Simulation summary

RPBE on r2SCAN geometries gives one impact of a neutral 35 eV Ar atom on Si(100)-(2×1), with one F on each dimer atom (incident along the normal, on a line that passes 1.31 Å from Si 2.5 Å below the top and 0.63 Å from Si 3.9 Å below the top, slab at 0 K, at the moment of the greatest force on the projectile) (remark: not checked against measurements; one trajectory, not a mean) a potential energy change ΔE_pot from the resting slab and far-off projectile of 18.99 eV.
r2SCAN+rVV10 gives perovskite-phase BaTiO3 ((001) film at +1% biaxial strain, space group Amm2) (remark: not checked against measurements) a Ti effective coordination number of 5.1, a maximum displacement d_max of Ti from its ideal site of 0.20 Å and a maximum displacement d_max of O from its ideal site of 0.04 Å.